DFT results

According to r²SCAN+rVV10, the reaction C2H2(g) → C2H2* (addition to dangling bonds; one C atom bonds to each site) at the two atoms of one dimer (bare Si and bare Si) on unpassivated, adsorbate-free Si(001) surface, 2×1 (surface cell area 2.36 nm²) has a length of the new C-Si bond in the product (shorter of two) of 1.89 Å and a length of the new C-Si bond in the product (longer of two) of 1.90 Å.